DFT results

Cs₂Li₂GeO₄ in P1̄ by DFT (r2SCAN) → net spin moment 0.00 μB per atom
HgZnGeS₄ in I4̄, (112) face by HSE06, with the vacuum from r²SCAN+rVV10 → ionization energy (HSE06) 7.84 eV, electron affinity χ calculated with HSE06 5.35 eV